Crystal; Symmetry; Case; Theory; Remark; Result
amorphous Sc2O3; -; one Ne atom, at one cell's bottleneck, in a ring of 5 Sc and 5 O atoms, centred 1.52 Å from the nearest atom of the undisturbed glass, closest contact Ne to Sc 2.18 Å, at the transition state; r2SCAN+rVV10; "a learned potential made the glass; bonds of the glass change; one of the path's saddles is unconfirmed, so the barrier may be too low; a lower path may be missing"; "harmonic wavenumber ν̃ of the highest-frequency guest mode in a rigid glass matrix 420 cm⁻¹; 2nd highest harmonic eigenfrequency of the guest with the glass immobilised 310 cm⁻¹"
Hf migration along the hcp Ru (10-12)[1-210] symmetric tilt GB; -; -; r²SCAN; this method missed its lab check; "activation energy for migration of the Hf–vacancy pair on Ru sites along [1-210] 2.46 eV; activation energy for migration of the Hf–vacancy pair on Ru sites along [10-1-1] 3.45 eV"
4-atom zinc cluster supported on monolayer PtSe2 in the 1T phase; -; energetically best mounded or standing shape; r2SCAN+rVV10; -; "smallest Zn-Zn separation within the cluster 2.42 Å; d_min(Se_surf) 2.55 Å; net Bader charge of the cluster 1.00 e; Hirshfeld net spin population N↑ − N↓ of the cluster 0.0 Bohr magnetons; adhesion energy from a single-point free-cluster reference at the supported geometry (positive if bound) 2.47 eV"
Si dangling bond (backed by three O) with B in place of the Si near the interface of SiO2 on Si0.5Ge0.5(001) strained to Si; -; distance from interface 2 into the amorphous SiO2: 3.2 Å; HSE06; "one site in one model; shallow levels aren't counted"; stable charge from the valence band maximum to the conduction band minimum of Si0.5Ge0.5 0.00 e
monoclinic HfO2; P2_1/c, monoclinic; Cu interstitial next to a S atom occupying an O lattice site, net charge -1, at the O lattice position having 3 Hf atoms 2.04 to 2.14 Å away; r²SCAN; such values missed their lab check; "initial-state O 1s BE shift vs. pristine bulk (one atom, 2.6 Å from defect center) -0.06 eV; initial-state O 1s BE shift vs. pristine bulk (one atom at 2.7 Å from the defect center, lower-valued of 2 distinct environments there) -0.15 eV; O 1s BE(defective) − BE(pristine), initial state only, single atom, higher-valued of 2 kinds of site at 2.7 Å from the defect centre 0.48 eV; initial-state O 1s BE shift vs. pristine bulk (one atom, 2.9 Å from defect center) -0.16 eV; initial-state O 1s BE shift vs. pristine bulk (one atom, 3.0 Å from defect center) 0.03 eV; initial-state O 1s BE shift vs. pristine bulk (one atom at 3.2 Å from the defect center, lower-valued of 2 distinct environments there) -0.51 eV"
the reaction Si2H6* + Cl* → SiH3SiH2* + HCl* on Si-terminated CoSi2(111) precovered with 9.0 Cl per nm²; -; 1.12 nm² cell; rev-vdW-DF2; "not checked against measurements; the surface itself rearranges; the layer rearranges into a higher form than its reference, and a lower one may exist; an adsorbed state may be short-lived; may include a further rebuilding of the surface"; energy of reaction with all species adsorbed separately 0.74 eV
HfO2/SiO2/Si(001); -; "Si atom (bonded to 4 O at 1.61 to 1.64 Å; bonded to the added O; 2.6 Å into the amorphous SiO2 from the Si/SiO2 interface at the channel's upper face) at interstitial O (charge 0; 1.4 Å into the amorphous SiO2 from the Si/SiO2 interface at the channel's upper face) in a stack"; HSE06; "one small model of the interface; atoms move off their sites"; IAO partial charge on Si in the ground state 1.85 e
B3 AlAs; -; Si atom occupying an Al lattice site next to a Be atom occupying an Al lattice site, charge 0, Cs symmetry, atom: the defect's Be, with 4 As as neighbours; r²SCAN; -; "ω_E (stiffest axis, all other atoms clamped) 455 cm⁻¹; single-atom vibrational frequency along the axis of intermediate stiffness with all other atoms frozen 442 cm⁻¹; lowest vibrational wavenumber from the single-atom partial Hessian (all other atoms frozen) 403 cm⁻¹"
one rhenium atom adsorbed on a 1T-phase HfS2 monolayer; -; -; transition-state theory on rev-vdW-DF2; "the same calculation in r2SCAN+rVV10 missed its lab check on barriers; the prefactor is assumed, and may be tenfold off"; "per-path rate constant for hopping in the lowest-barrier direction at 25 °C 6.7 s⁻¹; per-path rate constant for hopping in the lowest-barrier direction at 100 °C 2100 s⁻¹; per-path rate constant for hopping in the lowest-barrier direction at 250 °C 1.6e+06 s⁻¹; per-path rate constant for hopping in the lowest-barrier direction at 400 °C 7e+07 s⁻¹"
In2O3 (Ia-3) with I on 2.08% of the O sites (9.5×10²⁰ cm⁻³); -; periodic array of neutral dopants, at the undoped r2SCAN lattice, no spin-orbit coupling; HSE06 on r2SCAN geometries; this method missed its lab check; calculated dopant-induced band-gap change ΔE_g between host-derived band edges -0.030 eV
Ta; Im-3m, cubic; He_i migration; r²SCAN; not checked against measurements; "activation barrier for 3D migration neglecting zero-point vibrational energy 0.10 eV; ZPE-corrected migration barrier for 3D diffusion 0.09 eV"
amorphous In-Zn oxide (In:Zn = 2:1); -; "O atom (bonded to 3 In and 1 Zn; 2.76 Å from the defect) at an O vacancy holding one H (charge +1; as H on metal; the missing O was bonded to 3 In and 1 Zn; nearest metals Zn at 2.0 Å, In at 2.1 Å, In at 2.2 Å, In at 2.8 Å and In at 3.5 Å)"; HSE06 on r2SCAN geometries; "such values missed their lab check; a learned potential made the glass"; ¹⁷O quadrupolar coupling constant C_Q 2.64 MHz
hafnon (HfO4Si); -; Y atom occupying a Hf lattice site next to a B atom occupying a Si lattice site, charge 0, atom: B with 4 O at 1.38 to 1.54 Å, part of the defect; PBEsol ΔSCF on r2SCAN geometries; such values missed their lab check, which had only other elements; ΔE_B(B 1s) relative to B_Si (q = -1) 0.94 eV
amorphous HfO2 on amorphous In3GaZn2O8; -; "O atom (bonded to 3 In at 2.17 to 2.42 Å and 1 Hf at 2.21 Å; 5.0 Å from the defect's centre; 1.1 Å into the amorphous In3GaZn2O8 from the interface) at an O vacancy (charge 0; 0.1 Å into the amorphous HfO2 from the interface) in a stack"; HSE06 ΔSCF; "atoms' shifts narrowly missed their lab check; one small model of the interface"; O 1s core-electron binding energy shift (ΔCEBE), zeroed at the interior average of the amorphous In3GaZn2O8 film without the defect 0.05 eV
Ir(hfac)(CO)2* → Ir(CF3C(O)CC(CF3)O)(CO)2* + H* on Ir(111) at 5.6 CO per nm² precoverage; -; 1.61 nm² cell, hfac: hexafluoroacetylacetonate; harmonic transition-state theory on rev-vdW-DF2; "this method missed its lab check on clean surfaces' barriers; may be too fast, as any rise to the separated fragments isn't counted"; "200 °C forward rate constant, log10(k/s⁻¹) 6.6; 300 °C forward rate constant, log10(k/s⁻¹) 7.8; 400 °C forward rate constant, log10(k/s⁻¹) 8.7; log₁₀ of the reaction probability per gas-surface collision at 300 °C, without blocking by the layer 0.0"
wurtzite AlN; P6_3mc, hexagonal; Pd atom occupying an Al lattice site, spin-polarized, total moment 1 μB at charge state +2 and 2 μB at charge state +1; r²SCAN; "one charge would lose its carrier to a band; such values missed their lab check"; "energy released on relaxing charge state +2 from the equilibrium geometry of charge state +1 to its own 0.44 eV; Huang–Rhys factor in charge state +2, starting from the geometry of charge state +1 7.0; effective mode energy in charge state +2, one-dimensional +2/+1 configuration coordinate 46 meV; energy released on relaxing charge state +1 from the equilibrium geometry of charge state +2 to its own 0.51 eV; Huang–Rhys factor in charge state +1, starting from the geometry of charge state +2 7.8; effective mode energy in charge state +1, one-dimensional +2/+1 configuration coordinate 51 meV"
amorphous In-Ga-Zn oxide (In:Ga:Zn = 1:2:1); -; In atom (bonded to 5 O at 2.07 to 2.27 Å), defect-free, quenched sample 5; r2SCAN with semicore states; "such values missed their lab check, which had only other elements; a learned potential made the glass"; C_Q(¹¹⁵In) 201 MHz
a-In–Ga–Zn–O with cation ratio In:Ga:Zn = 3:2:1; -; O atom (bonded to 3 In and 1 Zn at 2.02 to 2.34 Å), quenched sample no. 6, free of defects; LAK on r2SCAN geometries; "such values missed their lab check; a learned potential made the glass"; ¹⁷O quadrupolar coupling constant C_Q 2.79 MHz
Σ3 (112)[1-10] symmetric tilt CSL boundary in CsCl-type RhAl with Rh substituted by Sn; -; area per solute atom of 0.87 nm²; r²SCAN; not checked against measurements; minimum segregation energy over all sites, relative to a substitutional site in bulk RhAl (negative if bound) -1.78 eV
polar orthorhombic (space group No. 29) ZrO2 co-substituted with La (6.25% of cation sites) and Sc (6.25% of cation sites) plus compensating O-site vacancies (3.12% of O sites); -; σ = 0, Zr28La2Sc2O62 SQS (one configuration), homogeneous P reversal through P4_2/nmc; r2SCAN+rVV10; "not checked against measurements; a more distorted form of the stress-free polar phase is lower; the tetragonal structure is distorted; the reversed state isn't stable"; barrier to reach the tetragonal phase 24.1 meV per formula unit
the gas-phase dissociation AsH(OiPr)2 → AsH(OiPr) + OiPr; -; -; ωB97M-V//ωB97X-D3(BJ); not checked against measurements; bond dissociation energy D_0 3.14 eV
dissociation of adsorbed Ni(CO)4 into adsorbed Ni(CO)3 and CO on the Al/Ni-terminated NiAl(110) surface bearing 5.3 CH3 per nm²; -; surface cell area 0.94 nm²; RPBE//rev-vdW-DF2; any barrier to entering the layer is left out; apparent activation barrier, referenced to the gas-phase reactant 0.50 eV
orthorhombic antipolar HfO2 (space group No. 61, Pbca) containing aluminum on 6.25% and molybdenum on 3.12% of its cation sites; -; fully relaxed Hf29Al2MoO64 supercell, one special quasi-random structure; r2SCAN+rVV10; not checked against measurements; ΔE relative to the polar Pca2_1 phase -3.2 meV per formula unit
a-In–Ga–Zn–O with cation ratio In:Ga:Zn = 3:1:1; -; "In atom (bonded to 4 O; to 5 O without the defect; 2.37 Å from the defect) at an O vacancy (charge +2; the missing O was bonded to 2 In and 2 Zn; nearest metals Zn at 2.1 Å, In at 2.2 Å, In at 2.4 Å, Zn at 3.1 Å and In at 3.8 Å)"; LAK on r2SCAN geometries; "such values missed their lab check, which had only other elements; a learned potential made the glass"; C_Q(¹¹⁵In) -311 MHz
surface decomposition of SiBrI2* to SiI2* + Br* on the Si termination of Mo5Si3(110); -; -; r2SCAN+rVV10//rev-vdW-DF2; "the same calculation in rev-vdW-DF2 missed its lab check; further bonds break past the saddle"; reaction barrier measured from the adsorbed reactant 0.16 eV
one Mg adatom on a bare (010)-oriented NiSi surface (Pnma cell with its shortest axis along b); -; -; transition-state theory on r2SCAN+rVV10; "this method missed its lab check on barriers; probably depends on the cell's size; the thin slab distorts; the surface is metastable, as it has a lower form"; "per-path rate constant for hopping in the direction with the second-lowest barrier at 25 °C 4e-06 s⁻¹; per-path rate constant for hopping in the direction with the second-lowest barrier at 100 °C 0.018 s⁻¹; per-path rate constant for hopping in the direction with the second-lowest barrier at 250 °C 270 s⁻¹; per-path rate constant for hopping in the direction with the second-lowest barrier at 400 °C 56000 s⁻¹"
TMS-functionalized SiO2(101) (α-cristobalite, 2.4 OTMS and 2.4 OH per nm²); -; band of the symmetric Si-C stretch of CH3 bonded to Si (one mode per cell) at the reacting site after the step O-H* + SiMe3(NMe2) → O-SiMe3* + HNMe2, cell area 1.6 nm²; PBEsol; "such values missed their lab check in r2SCAN+rVV10; one of several forms of this termination; the product may have lower forms; less sure, as it couples to atoms that were held"; band position (harmonic approximation) 592 cm⁻¹
defect complex of Al_Ga and F near the interface of amorphous HfO2 on amorphous InGaZnO4; -; distance from interface 1 into the amorphous InGaZnO4: 6.4 Å; r²SCAN; "one site in one model; not checked against measurements"; "detachment energy of fluorine as a free atom when the Fermi level lies at the valence band edge of amorphous InGaZnO4 2.17 eV; binding energy of F relative to a free F atom (positive if bound), Fermi level at midgap of amorphous InGaZnO4 2.92 eV; binding energy E_b referenced to an isolated F atom, positive for a bound state, for the Fermi level at the conduction band minimum of amorphous InGaZnO4 3.68 eV"
single Ir interstitial in silicon-rich amorphous SiN:H with 13% H content; -; net charge +3, Fermi energy at midgap, cell average over ground-state sites; DD-PBE0 on r2SCAN geometries; "not checked against measurements; the glass is a bond-switching model"; solution energy (atomic Ir reference) -3.13 eV
TiN(111) where the next N layer is entirely NH; -; reaction N-H* + SiH2Cl2 → N-SiH2Cl* + HCl (first ligand exchange), 0.93 nm² surface cell; r2SCAN+rVV10; -; r(Si-N), bond formed, in the product geometry 1.68 Å
N,F-codoped polar orthorhombic Hf0.5Zr0.5O2 (Pca2_1) with N on 1.56% and F on 1.56% of the anion sites; -; σ = 0, Hf16Zr16O62NF SQS (one configuration), homogeneous P reversal through P4_2/nmc; r2SCAN+rVV10; -; "transition-state volume per cation 33.57 Å3; calculated electronic band gap (at the transition state) 4.5 eV"
am-In2O3; -; "O atom (bonded to 4 In; 3.40 Å from the defect) at an O vacancy (charge +2; the missing O was bonded to 4 In; nearest metals In at 2.4 Å, In at 2.4 Å, In at 2.4 Å, In at 2.5 Å and In at 3.1 Å)"; HSE06 on r2SCAN geometries; "such values missed their lab check; a learned potential made the glass"; ¹⁷O quadrupolar coupling constant C_Q -1.30 MHz